First-principles data

At the PBE level, iron(III) oxide (Fe₂O₃) (R3̄c, rhombohedral) (+1.5% [11̄00] uniaxial strain) shows a lattice constant a of 4.814 Å, a lattice constant c of 13.28 Å, a density of 6.050 g/cm³, a mean distance to the nearest neighbour of 1.892 Å, a shortest distance from Fe to its first shell of neighbours of 1.891 Å and a longest distance from Fe to its first shell of neighbours of 1.966 Å. Experimentally, unstrained Fe2O3 (R-3c) has a density of 5.25 g/cm³ (288 to 293 K). Experimentally, unstrained Fe2O3 (corundum, R-3c) has a = 5.035, c = 13.72 Å.
According to PBEsol, Cd₆ZnSTe₆ (Cm, monoclinic) (under biaxial strain of -0.5% in the (100) plane) has a lattice constant a of 14.91 Å, a lattice constant b of 4.456 Å, a lattice constant c of 13.36 Å, a density of 5.779 g/cm³, a mean distance to the nearest neighbour of 2.675 Å and a shortest distance from Cd to its first shell of neighbours of 2.532 Å.
According to PBE, ZrTiSi4 (F222) (at 2.5 GPa) has a lattice constant a of 4.936 Å, a lattice constant b of 8.431 Å, a lattice constant c of 8.768 Å, a density of 4.578 g/cm³, a mean distance to the nearest neighbour of 2.595 Å and a mean distance from the Zr site to its 10 nearest neighbours of 2.753 Å.
According to PBEsol, anatase titanium dioxide (I4₁/amd, tetragonal) (under biaxial strain of -2% in the (110) plane) has a lattice constant a of 3.778 Å, a lattice constant c of 9.372 Å, a density of 3.970 g/cm³, a mean distance to the nearest neighbour of 1.926 Å, a shortest distance from Ti to its first shell of neighbours of 1.926 Å and a longest distance from Ti to its first shell of neighbours of 1.969 Å. Measurements on unstrained TiO2 (anatase, I41/amd) find a = 3.776, c = 9.486 Å and a density of 3.84 g/cm³ (theoretical density).
At the PBEsol level, SnGeSeTe (Amm2) shows a lattice constant a of 5.920 Å, a lattice constant b of 5.945 Å, a lattice constant c of 17.88 Å, a density of 6.302 g/cm³, a mean distance to the nearest neighbour of 2.806 Å and a shortest distance from Se to its first shell of neighbours of 2.625 Å.
At the PBEsol level, La₂PbSnO₆ (R3̄, rhombohedral) shows a lattice constant a of 6.153 Å, a lattice constant c of 14.53 Å, a density of 7.316 g/cm³, a mean distance to the nearest neighbour of 2.180 Å, a shortest distance from Sn to its first shell of neighbours of 2.086 Å and a longest distance from Sn to its first shell of neighbours of 2.086 Å.
At the PBE level, La₂Co₃Al₉ (Cmcm, orthorhombic) shows a lattice constant a of 12.95 Å, a lattice constant b of 7.621 Å and a lattice constant c of 9.553 Å.
According to PBE, In₄GaAlP₆ (Pm, monoclinic) (-3% [100] uniaxial strain) has a lattice constant a of 6.900 Å, a lattice constant b of 4.147 Å, a lattice constant c of 10.11 Å, a density of 4.261 g/cm³, a mean distance to the nearest neighbour of 2.455 Å and a shortest distance from P to its first shell of neighbours of 2.386 Å.
At the PBEsol level, Au₆CSi₂ (P6̄2m, hexagonal) (external pressure of 4 GPa) shows a lattice constant a of 7.638 Å, a lattice constant c of 2.773 Å, a density of 14.81 g/cm³, a mean distance to the nearest neighbour of 2.452 Å, a shortest distance from C to its first shell of neighbours of 2.221 Å and a longest distance from C to its first shell of neighbours of 2.221 Å.
According to PBE+U, NaBaCoF₆ (Cc, monoclinic) has a lattice constant a of 5.686 Å, a lattice constant b of 9.743 Å, a lattice constant c of 10.82 Å and a β of the conventional cell of 90.20 °.
According to PBEsol, Ga3AlAs4 (Cm) (+3% uniaxial strain along [001]) has a lattice constant a of 13.32 Å, a lattice constant b of 7.977 Å, a lattice constant c of 9.871 Å, a density of 4.775 g/cm³, a mean distance to the nearest neighbour of 2.462 Å and a shortest distance from Ga to its first shell of neighbours of 2.461 Å.
According to PBEsol, a two-dimensional (2D) nanosheet of HfSnSSe₃ has a lattice constant a of 3.670 Å, a lattice constant b of 6.598 Å, a mean distance to the nearest neighbour of 2.606 Å, a height between the outermost atoms of 3.171 Å, a shortest distance from Sn to its first shell of neighbours of 2.672 Å and a longest distance from Sn to its first shell of neighbours of 2.787 Å.
According to PBEsol, InBPAs (Pm, monoclinic) has a lattice constant a of 6.723 Å, a lattice constant b of 3.641 Å, a lattice constant c of 6.729 Å, a density of 5.123 g/cm³ and a mean distance to the nearest neighbour of 2.192 Å.
At the PBE+D3(BJ) level, P₄S₃Se₃ (Cm, monoclinic) (under biaxial strain of -1.2% in the (001) plane) shows a lattice constant a of 12.64 Å, a lattice constant b of 3.439 Å, a lattice constant c of 8.972 Å, a density of 3.893 g/cm³, a mean distance to the nearest neighbour of 2.303 Å and a shortest distance from Se to its first shell of neighbours of 2.323 Å.
At the r2SCAN level, SnWO5 (Pm) (+1.5% biaxial strain in the (010) plane) shows a lattice constant a of 3.850 Å, a lattice constant b of 3.766 Å, a lattice constant c of 6.796 Å, a density of 6.505 g/cm³, a mean distance to the nearest neighbour of 1.894 Å and a shortest distance from W to its first shell of neighbours of 1.804 Å.
At the PBE level, Ga2AlAs3 (Imm2) (+1.6% uniaxial strain along [010]) shows a lattice constant a of 4.065 Å, a lattice constant b of 12.38 Å, a lattice constant c of 5.696 Å, a density of 4.533 g/cm³, a mean distance to the nearest neighbour of 2.488 Å and a shortest distance from Ga to its first shell of neighbours of 2.491 Å.